DFT results

Ba$_{4}$Te$_{3}$O (space group No. 221) by HSE => lowest zone-center optical phonon frequency (negative if imaginary) -164.2 cm-1
ZrSe2I2 (space group C2/m) by HSE06+D3(BJ) => lowest zone-center optical phonon frequency (negative if imaginary) 49.31 cm-1
CdPbGeO$_{4}$ (space group No. 26), biaxially strained by -0.8% in the (100) plane by r²SCAN => lowest zone-center optical phonon frequency (negative if imaginary) 63.23 cm-1
Ag$_{2}$Ni$_{5}$ (space group No. 139) by EAM (force field) => lowest zone-center optical phonon frequency (negative if imaginary) 65.12 cm-1